r2SCAN+rVV10 predicts that C7H13InO2 [P-1] has an occupation n_5s per In atom of 0.9, a band center ε_5s − E_VBM of occupied In states of -4.14 eV, an occupation n_5p per In atom of 1.0, a band center ε_5p − E_VBM of occupied In states of -3.76 eV, an occupation n_1s per H atom of 0.7 and a band center ε_1s − E_VBM of occupied H states of -5.30 eV.

r²SCAN predicts that CsAl3P6O20 [Aea2] has an occupation n_5p per Cs atom of 6.0, a band center ε_5p − E_VBM of occupied Cs states of -5.59 eV, an occupation n_3p per Al atom of 0.7, a band center ε_3p − E_VBM of occupied Al states of -5.26 eV, an occupation n_3p per P atom of 1.1 and a band center ε_3p − E_VBM of occupied P states of -5.56 eV.

r²SCAN predicts that La3Rh2Zn9 [Immm] has an occupation n_5d per La atom of 2.9, an occupied La 5d band center relative to the Fermi level of -2.27 eV, an occupation n_4f per La atom of 0.2, an occupied La 4f band center relative to the Fermi level of -1.51 eV, an occupation n_4d per Rh atom of 8.7 and an occupied Rh 4d band center relative to the Fermi level of -2.21 eV.

r²SCAN predicts that La4SnSb [C2/c] has an occupation n_5d per La atom of 2.2, an occupied La 5d band center relative to the Fermi level of -1.41 eV, an occupation n_4f per La atom of 0.1, an occupied La 4f band center relative to the Fermi level of -1.17 eV, an occupation n_5s per Sn atom of 1.3 and an occupied Sn 5s band center relative to the Fermi level of -7.26 eV.

r2SCAN+rVV10 predicts that YLa2Sb3 [P-3m1] has an occupation n_5d per La atom of 2.0, an occupation n_4f per La atom of 0.2, an occupied La 4f band center relative to the Fermi level of -1.26 eV, an occupation n_4d per Y atom of 1.9, an occupation n_5s per Sb atom of 1.5 and an occupied Sb 5s band center relative to the Fermi level of -8.65 eV.

r2SCAN+U gives K2TlFeF6 [P21/c] an occupation n_3p per K atom of 6.0, a band center ε_3p − E_VBM of occupied K states of -11.15 eV, an occupation n_6s per Tl atom of 1.9, a band center ε_6s − E_VBM of occupied Tl states of -2.14 eV, an occupation n_6p per Tl atom of 0.4 and a band center ε_6p − E_VBM of occupied Tl states of -3.20 eV.

r²SCAN predicts that ZnCaTeO5 [C2/c] has an occupation n_2p per O atom of 5.2 and a band center ε_2p − E_VBM of occupied O states of -2.40 eV.

r²SCAN predicts that Zn2Ni2Ca3Sb4 [P-3m1] has an occupation n_3d per Ni atom of 9.0, an occupied Ni 3d band center relative to the Fermi level of -1.27 eV, an occupation n_3d per Zn atom of 10, an occupied Zn 3d band center relative to the Fermi level of -7.46 eV, an occupation n_5s per Sb atom of 1.7 and an occupied Sb 5s band center relative to the Fermi level of -9.53 eV.